Relaxed structures from a DFT study of atomic Cl adsorbed on Al/Ir-terminated IrAl(110) precovered with 6.8 Al(CH3) per nm²

They can include metastable forms and reference structures, such as a clean host or a free molecule. Learned potentials proposed many of the starting structures, and made any amorphous part.

A slab (Al39C7ClH21Ir32), relaxed in rev-vdW-DF2 with the first 32 atoms held:
100
Lattice="10.4141 0 0 -3.4714 9.8185 0 0 0 25" pbc="T T F"
Ir 0.868 1.227 6
Al 3.471 1.227 6
Ir 6.075 1.227 6
Al 8.678 1.227 6
Al 0 3.682 6
Ir 2.603 3.682 6
Al 5.207 3.682 6
Ir 7.81 3.682 6
Ir -0.868 6.136 6
Al 1.736 6.136 6
Ir 4.339 6.136 6
Al 6.943 6.136 6
Al -1.736 8.591 6
Ir 0.868 8.591 6
Al 3.471 8.591 6
Ir 6.075 8.591 6
Al 0 0 8.126
Ir 2.603 0 8.126
Al 5.207 0 8.126
Ir 7.81 0 8.126
Ir -0.868 2.455 8.126
Al 1.736 2.455 8.126
Ir 4.339 2.455 8.126
Al 6.943 2.455 8.126
Al -1.736 4.909 8.126
Ir 0.868 4.909 8.126
Al 3.471 4.909 8.126
Ir 6.075 4.909 8.126
Ir -2.603 7.364 8.126
Al 0 7.364 8.126
Ir 2.603 7.364 8.126
Al 5.207 7.364 8.126
Al 3.446 1.227 10.225
Ir 6.114 1.201 10.226
Al 8.695 1.22 10.247
Al 5.205 3.678 10.217
Ir 0.902 8.591 10.231
Al 3.49 8.582 10.248
Ir 0.843 1.252 10.272
Al 0.001 3.677 10.272
Ir 2.554 3.696 10.257
Ir 7.819 3.671 10.257
Ir -0.844 6.112 10.264
Al 1.738 6.131 10.259
Ir 4.338 6.137 10.263
Al 6.96 6.136 10.274
Al -1.723 8.597 10.261
Ir 6.075 8.58 10.255
Ir 2.7 0.01 12.32
Ir 4.369 2.474 12.263
Al 0.069 7.465 12.302
Al -3.37 9.705 12.349
Al 5.208 0.074 12.381
Al 6.963 2.412 12.363
Al 8.599 4.807 12.403
Al 3.46 4.871 12.355
Ir 6.033 4.876 12.44
Ir -2.535 7.301 12.427
Al 5.271 7.349 12.418
Ir -0.819 2.403 12.479
Ir 0.845 4.949 12.543
Ir 2.657 7.356 12.481
Ir 4.368 9.795 12.459
Al 1.813 2.471 12.595
Al 5.138 3.426 14.322
Al 8.999 0.997 14.404
Al 6.87 5.993 14.446
Al -1.02 6.411 14.416
Al 3.302 8.752 14.406
Al -0.39 3.8 14.508
Al 1.921 6.066 14.467
Cl 2.11 0.917 14.611
C -0.217 7.4 15.949
H 0.817 7.762 15.944
H -0.839 8.314 15.966
C 5.357 3.071 16.241
C 2.648 5.54 16.222
H 1.747 9.554 16.221
C 9.372 0.508 16.275
H 2.638 4.444 16.322
H 3.688 5.878 16.333
C 6.482 6.505 16.324
C 2.791 9.199 16.256
H 5.692 9.259 16.44
H 0.026 0.678 16.469
H 4.733 2.209 16.524
H 6.409 2.816 16.458
C -0.12 3.605 16.46
H 5.455 6.881 16.463
H 7.168 7.31 16.631
H 6.867 0.197 16.665
H 0.66 2.872 16.714
H -1.059 3.288 16.94
H 5.085 3.92 16.883
H 0.159 4.57 16.905
H -0.372 6.838 16.882
H 8.798 1.08 17.017
H 6.626 5.662 17.016
H 2.838 8.358 16.963
H 2.075 5.952 17.066

A slab (Al39C7ClH21Ir32), relaxed in rev-vdW-DF2 with the first 32 atoms held:
100
Lattice="10.4141 0 0 -3.4714 9.8185 0 0 0 25" pbc="T T F"
Ir 0.868 1.227 6
Al 3.471 1.227 6
Ir 6.075 1.227 6
Al 8.678 1.227 6
Al 0 3.682 6
Ir 2.603 3.682 6
Al 5.207 3.682 6
Ir 7.81 3.682 6
Ir -0.868 6.136 6
Al 1.736 6.136 6
Ir 4.339 6.136 6
Al 6.943 6.136 6
Al -1.736 8.591 6
Ir 0.868 8.591 6
Al 3.471 8.591 6
Ir 6.075 8.591 6
Al 0 0 8.126
Ir 2.603 0 8.126
Al 5.207 0 8.126
Ir 7.81 0 8.126
Ir -0.868 2.455 8.126
Al 1.736 2.455 8.126
Ir 4.339 2.455 8.126
Al 6.943 2.455 8.126
Al -1.736 4.909 8.126
Ir 0.868 4.909 8.126
Al 3.471 4.909 8.126
Ir 6.075 4.909 8.126
Ir -2.603 7.364 8.126
Al 0 7.364 8.126
Ir 2.603 7.364 8.126
Al 5.207 7.364 8.126
Al 3.446 1.227 10.226
Ir 6.114 1.2 10.226
Al 8.695 1.219 10.247
Al 5.205 3.677 10.217
Ir 0.902 8.591 10.231
Al 3.49 8.582 10.248
Ir 0.843 1.251 10.272
Al 0.001 3.677 10.272
Ir 2.554 3.695 10.257
Ir 7.819 3.671 10.257
Ir -0.844 6.111 10.264
Al 1.738 6.131 10.258
Ir 4.339 6.137 10.262
Al 6.96 6.136 10.274
Al -1.723 8.596 10.261
Ir 6.075 8.58 10.255
Ir 2.701 0.009 12.32
Ir 4.37 2.474 12.263
Al 0.07 7.464 12.302
Al 5.209 0.073 12.383
Al 6.964 2.412 12.362
Al 8.599 4.807 12.403
Al 3.461 4.87 12.354
Ir 6.034 4.876 12.439
Ir -2.534 7.302 12.427
Al 5.271 7.348 12.418
Al -3.37 9.705 12.35
Ir -0.819 2.403 12.478
Ir 0.844 4.948 12.542
Ir 2.658 7.354 12.481
Ir 4.368 9.793 12.46
Al 1.812 2.471 12.592
Al 5.143 3.424 14.321
Al 8.997 0.999 14.405
Al 6.873 5.992 14.446
Al -1.018 6.413 14.417
Al 3.305 8.746 14.407
Al -0.389 3.8 14.507
Al 1.924 6.058 14.466
Cl 2.107 0.911 14.61
C -0.217 7.39 15.959
H 0.835 7.697 15.995
H -0.793 8.333 15.954
C 5.387 3.057 16.235
C 2.662 5.516 16.21
H 1.753 9.508 16.242
C 9.371 0.514 16.277
H 2.65 4.418 16.297
H 3.704 5.85 16.316
C 6.479 6.508 16.322
C 2.804 9.172 16.263
H 6.449 2.828 16.438
H 5.705 9.263 16.439
H 0.021 0.699 16.475
H 4.791 2.174 16.513
C -0.116 3.611 16.46
H 5.455 6.892 16.453
H 7.17 7.308 16.632
H 6.87 0.179 16.671
H 0.674 2.888 16.713
H -1.05 3.282 16.941
H 5.099 3.89 16.89
H 0.152 4.58 16.902
H -0.431 6.837 16.886
H 8.785 1.078 17.018
H 6.612 5.663 17.015
H 2.874 8.327 16.963
H 2.098 5.917 17.065

A slab (Al39C7ClH21Ir32), relaxed in rev-vdW-DF2 with the first 32 atoms held:
100
Lattice="10.4141 0 0 -3.4714 9.8185 0 0 0 25" pbc="T T F"
Ir 0.868 1.227 6
Al 3.471 1.227 6
Ir 6.075 1.227 6
Al 8.678 1.227 6
Al 0 3.682 6
Ir 2.603 3.682 6
Al 5.207 3.682 6
Ir 7.81 3.682 6
Ir -0.868 6.136 6
Al 1.736 6.136 6
Ir 4.339 6.136 6
Al 6.943 6.136 6
Al -1.736 8.591 6
Ir 0.868 8.591 6
Al 3.471 8.591 6
Ir 6.075 8.591 6
Al 0 0 8.126
Ir 2.603 0 8.126
Al 5.207 0 8.126
Ir 7.81 0 8.126
Ir -0.868 2.455 8.126
Al 1.736 2.455 8.126
Ir 4.339 2.455 8.126
Al 6.943 2.455 8.126
Al -1.736 4.909 8.126
Ir 0.868 4.909 8.126
Al 3.471 4.909 8.126
Ir 6.075 4.909 8.126
Ir -2.603 7.364 8.126
Al 0 7.364 8.126
Ir 2.603 7.364 8.126
Al 5.207 7.364 8.126
Al 3.446 1.224 10.225
Ir 6.115 1.198 10.23
Al 5.205 3.675 10.215
Ir 0.905 8.59 10.233
Al 3.491 8.584 10.25
Al 8.695 1.222 10.25
Ir 0.842 1.253 10.274
Al 0.001 3.678 10.271
Ir 2.554 3.694 10.255
Ir 7.818 3.673 10.255
Ir -0.845 6.113 10.262
Al 1.738 6.13 10.256
Ir 4.339 6.136 10.261
Al 6.958 6.136 10.272
Al -1.723 8.598 10.262
Ir 6.074 8.582 10.255
Ir 2.703 0.006 12.318
Ir 4.368 2.466 12.258
Al 3.464 4.864 12.347
Al 0.069 7.461 12.299
Al 5.215 0.067 12.408
Al 6.965 2.413 12.36
Al 8.601 4.822 12.398
Ir 6.033 4.869 12.437
Ir -2.541 7.305 12.426
Al 5.274 7.345 12.413
Al -3.372 9.711 12.351
Ir -0.822 2.418 12.481
Ir 0.847 4.95 12.537
Ir 2.661 7.354 12.475
Ir 4.371 9.796 12.471
Al 1.811 2.471 12.607
Al 5.136 3.411 14.317
Al 9.002 1.02 14.408
Al 1.945 6.04 14.447
Al 6.87 5.969 14.447
Al -1.04 6.461 14.433
Al 3.372 8.683 14.419
Al -0.411 3.84 14.513
Cl 2.081 0.945 14.598
H 0.463 8.33 15.588
C -0.284 7.585 15.895
C 5.361 3.006 16.226
C 2.621 5.518 16.22
H -1.182 8.171 16.164
C 9.403 0.553 16.274
H 2.599 4.42 16.31
C 6.475 6.416 16.341
H 6.425 2.812 16.45
H 3.66 5.85 16.352
C 3.087 8.882 16.358
H 5.994 9.276 16.356
H -0.03 0.961 16.546
H 4.787 2.096 16.463
C -0.165 3.669 16.473
H 5.441 6.76 16.495
H 6.415 0.129 16.6
H 7.144 7.219 16.685
H 2.202 8.339 16.711
H 0.673 3.013 16.752
H 0.055 7.053 16.794
H -1.081 3.268 16.932
H 5.026 3.808 16.898
H 0.012 4.659 16.917
H 3.949 8.526 16.94
H 8.662 0.905 17.006
H 6.639 5.546 16.995
H 2.038 5.928 17.057

A slab (Al39C7ClH21Ir32), relaxed in rev-vdW-DF2 with the first 32 atoms held:
100
Lattice="10.4141 0 0 -3.4714 9.8185 0 0 0 25" pbc="T T F"
Ir 0.868 1.227 6
Al 3.471 1.227 6
Ir 6.075 1.227 6
Al 8.678 1.227 6
Al 0 3.682 6
Ir 2.603 3.682 6
Al 5.207 3.682 6
Ir 7.81 3.682 6
Ir -0.868 6.136 6
Al 1.736 6.136 6
Ir 4.339 6.136 6
Al 6.943 6.136 6
Al -1.736 8.591 6
Ir 0.868 8.591 6
Al 3.471 8.591 6
Ir 6.075 8.591 6
Al 0 0 8.126
Ir 2.603 0 8.126
Al 5.207 0 8.126
Ir 7.81 0 8.126
Ir -0.868 2.455 8.126
Al 1.736 2.455 8.126
Ir 4.339 2.455 8.126
Al 6.943 2.455 8.126
Al -1.736 4.909 8.126
Ir 0.868 4.909 8.126
Al 3.471 4.909 8.126
Ir 6.075 4.909 8.126
Ir -2.603 7.364 8.126
Al 0 7.364 8.126
Ir 2.603 7.364 8.126
Al 5.207 7.364 8.126
Al 3.446 1.227 10.225
Ir 6.114 1.2 10.226
Al 8.696 1.219 10.247
Al 5.205 3.677 10.216
Ir 0.902 8.59 10.231
Al 3.49 8.582 10.248
Ir 0.843 1.251 10.272
Al 0.001 3.677 10.272
Ir 2.554 3.695 10.257
Ir 7.819 3.671 10.257
Ir -0.844 6.111 10.264
Al 1.738 6.131 10.259
Ir 4.339 6.137 10.263
Al 6.96 6.136 10.274
Al -1.723 8.596 10.262
Ir 6.075 8.579 10.255
Ir 2.701 0.01 12.321
Ir 4.37 2.474 12.262
Al 0.07 7.465 12.302
Al -3.37 9.705 12.349
Al 5.209 0.074 12.382
Al 6.964 2.412 12.362
Al 8.599 4.807 12.404
Al 3.461 4.87 12.354
Ir 6.034 4.876 12.439
Ir -2.535 7.302 12.428
Al 5.271 7.348 12.419
Ir -0.819 2.402 12.479
Ir 0.845 4.948 12.543
Ir 2.657 7.354 12.481
Ir 4.367 9.794 12.459
Al 1.813 2.471 12.596
Al 5.141 3.424 14.321
Al 8.998 0.995 14.404
Al 6.874 5.988 14.446
Al -1.017 6.412 14.417
Al 3.301 8.75 14.406
Al -0.392 3.8 14.508
Al 1.927 6.058 14.466
Cl 2.111 0.92 14.611
C -0.227 7.393 15.961
H 0.821 7.712 15.991
H -0.815 8.328 15.959
C 5.379 3.067 16.238
C 2.654 5.526 16.218
H 1.742 9.52 16.231
C 9.372 0.5 16.273
H 2.649 4.428 16.309
H 3.693 5.868 16.333
C 6.498 6.491 16.329
C 2.794 9.188 16.258
H 6.438 2.83 16.446
H 5.692 9.25 16.433
H 0.026 0.669 16.468
H 4.773 2.194 16.524
C -0.124 3.603 16.46
H 5.468 6.85 16.481
H 7.176 7.305 16.63
H 6.856 0.199 16.662
H 0.659 2.872 16.714
H -1.062 3.281 16.938
H 5.098 3.909 16.885
H 0.151 4.568 16.906
H -0.431 6.837 16.889
H 8.797 1.068 17.018
H 6.663 5.647 17.016
H 2.864 8.348 16.965
H 2.078 5.927 17.065

A slab (Al39C7ClH21Ir32), relaxed in rev-vdW-DF2 with the first 32 atoms held:
100
Lattice="10.4141 0 0 -3.4714 9.8185 0 0 0 25" pbc="T T F"
Ir 0.868 1.227 6
Al 3.471 1.227 6
Ir 6.075 1.227 6
Al 8.678 1.227 6
Al 0 3.682 6
Ir 2.603 3.682 6
Al 5.207 3.682 6
Ir 7.81 3.682 6
Ir -0.868 6.136 6
Al 1.736 6.136 6
Ir 4.339 6.136 6
Al 6.943 6.136 6
Al -1.736 8.591 6
Ir 0.868 8.591 6
Al 3.471 8.591 6
Ir 6.075 8.591 6
Al 0 0 8.126
Ir 2.603 0 8.126
Al 5.207 0 8.126
Ir 7.81 0 8.126
Ir -0.868 2.455 8.126
Al 1.736 2.455 8.126
Ir 4.339 2.455 8.126
Al 6.943 2.455 8.126
Al -1.736 4.909 8.126
Ir 0.868 4.909 8.126
Al 3.471 4.909 8.126
Ir 6.075 4.909 8.126
Ir -2.603 7.364 8.126
Al 0 7.364 8.126
Ir 2.603 7.364 8.126
Al 5.207 7.364 8.126
Al 3.475 1.236 10.242
Al 0.001 3.682 10.239
Al 5.204 3.684 10.249
Al 1.742 6.132 10.228
Al 6.936 6.13 10.242
Ir -0.895 6.158 10.248
Al -1.736 8.591 10.239
Ir 0.839 8.61 10.248
Al 3.471 8.59 10.239
Ir 0.868 1.225 10.274
Ir 6.083 1.228 10.271
Al 8.679 1.227 10.264
Ir 2.631 3.676 10.251
Ir 7.812 3.674 10.271
Ir 4.354 6.112 10.251
Ir 6.077 8.592 10.274
Ir 0.84 4.872 12.318
Ir 2.629 7.402 12.317
Al 5.208 0 12.377
Al 1.741 2.483 12.358
Al 6.945 2.453 12.403
Al -1.735 4.909 12.377
Al 0.094 7.297 12.382
Al 5.182 7.35 12.358
Al -3.456 9.808 12.374
Ir 7.819 0.004 12.505
Ir 9.545 2.445 12.504
Ir 4.341 2.468 12.461
Ir 6.063 4.904 12.46
Ir -2.592 7.362 12.472
Ir -0.862 9.808 12.472
Al 3.391 4.966 12.568
Al 8.82 1.127 14.444
Al 3.405 1.3 14.397
Al 0.109 3.876 14.367
Al 6.852 6.176 14.397
Al -1.503 8.427 14.399
Al 3.322 8.423 14.367
Al 5.199 3.688 14.522
Cl 3.533 4.869 15.483
H 6.342 1.799 15.903
H 7.354 3.265 15.922
C 6.313 2.901 15.972
C -0.941 8.03 16.241
C 9.366 0.749 16.298
C 0.091 4.057 16.322
C 3.143 8.378 16.322
C 3.264 1.404 16.36
C 6.708 6.278 16.36
H -0.929 6.941 16.396
H 0.079 8.406 16.406
H 0 1.051 16.453
H 5.811 9.493 16.52
H 0.472 5.053 16.597
H 2.296 7.728 16.592
H 2.308 0.995 16.72
H 3.344 2.445 16.702
H 5.766 5.834 16.707
H 6.748 7.321 16.71
H 4.067 0.826 16.845
H 0.758 3.316 16.791
H -0.91 3.927 16.762
H 7.537 5.741 16.847
H 4.041 7.94 16.786
H 2.986 9.371 16.772
H 8.758 1.288 17.04
H 5.936 3.148 16.977
H -1.587 8.469 17.016

A slab (Al39C7ClH21Ir32), relaxed in rev-vdW-DF2 with the first 32 atoms held:
100
Lattice="10.4141 0 0 -3.4714 9.8185 0 0 0 25" pbc="T T F"
Ir 0.868 1.227 6
Al 3.471 1.227 6
Ir 6.075 1.227 6
Al 8.678 1.227 6
Al 0 3.682 6
Ir 2.603 3.682 6
Al 5.207 3.682 6
Ir 7.81 3.682 6
Ir -0.868 6.136 6
Al 1.736 6.136 6
Ir 4.339 6.136 6
Al 6.943 6.136 6
Al -1.736 8.591 6
Ir 0.868 8.591 6
Al 3.471 8.591 6
Ir 6.075 8.591 6
Al 0 0 8.126
Ir 2.603 0 8.126
Al 5.207 0 8.126
Ir 7.81 0 8.126
Ir -0.868 2.455 8.126
Al 1.736 2.455 8.126
Ir 4.339 2.455 8.126
Al 6.943 2.455 8.126
Al -1.736 4.909 8.126
Ir 0.868 4.909 8.126
Al 3.471 4.909 8.126
Ir 6.075 4.909 8.126
Ir -2.603 7.364 8.126
Al 0 7.364 8.126
Ir 2.603 7.364 8.126
Al 5.207 7.364 8.126
Al 3.475 1.231 10.231
Al 8.673 1.225 10.238
Ir 0.84 1.252 10.233
Al -0.005 3.678 10.246
Al 5.207 3.68 10.249
Al 1.734 6.135 10.242
Al -1.733 8.594 10.235
Al 3.47 8.591 10.247
Ir 6.093 1.207 10.252
Ir 2.576 3.696 10.256
Ir 7.807 3.686 10.275
Ir -0.863 6.129 10.274
Ir 4.339 6.14 10.281
Al 6.949 6.139 10.268
Ir 0.901 8.576 10.251
Ir 6.076 8.587 10.261
Ir 4.372 2.501 12.344
Ir -0.895 9.794 12.3
Al 0.012 0.008 12.358
Al 1.812 2.386 12.417
Al 6.929 2.445 12.385
Al 3.459 4.902 12.37
Al 8.678 4.903 12.394
Al -0.015 7.398 12.363
Al 5.231 7.369 12.376
Al 5.127 0.058 12.458
Ir 9.54 2.436 12.457
Ir 0.861 4.886 12.486
Ir 6.084 4.924 12.516
Ir -2.585 7.372 12.494
Ir 2.584 7.362 12.491
Ir 4.321 9.806 12.455
Al 0.087 3.554 14.408
Al 5.016 3.59 14.383
Al 1.618 6.189 14.423
Al 7.003 6.162 14.439
Al 3.542 8.554 14.412
Al -1.634 8.899 14.434
Al 8.676 1.196 14.473
Cl 6.858 9.76 15.622
H 0.518 8.85 15.85
H 6.584 1.559 15.971
C 7.631 1.908 16.004
H 7.614 3.01 15.978
C -0.549 8.985 16.08
C 4.529 3.72 16.284
H 2.798 0.206 16.433
C 0.233 3.309 16.358
C 7.115 6.12 16.402
C 1.337 6.26 16.368
C 3.749 8.447 16.37
H 3.85 2.891 16.547
H 3.996 4.667 16.474
H 0.28 6.045 16.584
H -0.065 2.301 16.664
H 1.276 3.456 16.678
H 3.822 7.4 16.701
H 4.647 8.972 16.716
H 7.463 5.139 16.764
H 7.802 6.888 16.786
H 1.566 7.239 16.795
H -0.388 4.027 16.913
H 1.939 5.51 16.901
H 6.127 6.302 16.855
H -0.817 8.319 16.913
H 2.883 8.897 16.881
H 8.034 1.617 16.986
H 5.39 3.684 16.965

A slab (Al39C7H21Ir32), relaxed in rev-vdW-DF2 with the first 32 atoms held:
99
Lattice="10.4141 0 0 -3.4714 9.8185 0 0 0 25" pbc="T T F"
Ir 0.868 1.227 6
Al 3.471 1.227 6
Ir 6.075 1.227 6
Al 8.678 1.227 6
Al 0 3.682 6
Ir 2.603 3.682 6
Al 5.207 3.682 6
Ir 7.81 3.682 6
Ir -0.868 6.136 6
Al 1.736 6.136 6
Ir 4.339 6.136 6
Al 6.943 6.136 6
Al -1.736 8.591 6
Ir 0.868 8.591 6
Al 3.471 8.591 6
Ir 6.075 8.591 6
Al 0 0 8.126
Ir 2.603 0 8.126
Al 5.207 0 8.126
Ir 7.81 0 8.126
Ir -0.868 2.455 8.126
Al 1.736 2.455 8.126
Ir 4.339 2.455 8.126
Al 6.943 2.455 8.126
Al -1.736 4.909 8.126
Ir 0.868 4.909 8.126
Al 3.471 4.909 8.126
Ir 6.075 4.909 8.126
Ir -2.603 7.364 8.126
Al 0 7.364 8.126
Ir 2.603 7.364 8.126
Al 5.207 7.364 8.126
Al 3.445 1.215 10.231
Ir 6.099 1.204 10.243
Ir 0.821 1.263 10.247
Al 5.189 3.667 10.239
Ir 0.934 8.574 10.213
Al 8.686 1.232 10.255
Al -0.007 3.688 10.274
Ir 2.549 3.695 10.261
Ir 7.808 3.677 10.253
Ir -0.853 6.121 10.26
Al 1.736 6.134 10.257
Ir 4.336 6.138 10.263
Al 6.951 6.143 10.278
Al -1.721 8.604 10.255
Al 3.495 8.591 10.252
Ir 6.074 8.591 10.261
Ir 2.617 0.029 12.265
Ir 4.333 2.464 12.315
Al 0.048 7.503 12.285
Al 5.146 0.067 12.428
Al 6.942 2.421 12.364
Al 8.593 4.842 12.387
Al 3.448 4.877 12.351
Ir 6.02 4.875 12.449
Ir -2.565 7.307 12.437
Al 5.261 7.361 12.416
Al -3.356 9.739 12.377
Ir 7.842 0.005 12.467
Al 1.78 2.433 12.532
Ir -0.829 2.452 12.5
Ir 0.834 4.992 12.543
Ir 2.654 7.386 12.48
Al 5.134 3.434 14.341
Al 9.019 1.014 14.398
Al 1.952 6.067 14.449
Al -1.03 6.502 14.428
Al 3.37 8.724 14.415
Al -0.423 3.876 14.522
Al 6.882 5.964 14.454
H 0.553 8.282 15.641
C -0.297 7.636 15.898
H -1.15 8.322 16.053
C 9.697 0.443 16.153
H 0.337 0.756 16.227
H 6.197 9.164 16.208
C 5.344 3.037 16.256
C 2.575 5.607 16.259
H 2.529 4.517 16.404
H 3.617 5.926 16.406
C 6.506 6.37 16.361
C 3.195 8.975 16.363
H 4.831 2.09 16.486
H 6.413 2.917 16.509
C -0.19 3.641 16.479
H 5.478 6.726 16.533
H 6.647 0.232 16.602
H 7.192 7.149 16.728
H 0.635 2.967 16.755
H -0.095 7.111 16.843
H 2.281 8.526 16.773
H -1.116 3.234 16.917
H 4.939 3.817 16.917
H 4.049 8.538 16.903
H 9.161 0.842 17.025
H -0.01 4.615 16.956
H 6.66 5.478 16.986
H 1.975 6.072 17.055
